{"compound": "AgNO2 (silver(I) nitrite)", "space_group": "Imm2", "system": "uniaxial strain ∥ [100]: +2.4%, transverse dimensions constant", "method": "PET-MAD-S 1.6+D3(BJ) (machine-learned potential)", "strain energy E_s [meV per atom]": 0.699, "applied uniaxial stress (σ > 0 for tension) [GPa]": 0.717}
{"compound": "Pt2Te2SeS", "space_group": "Pm", "method": "PBE", "formation energy per atom [eV atom⁻¹]": -0.35}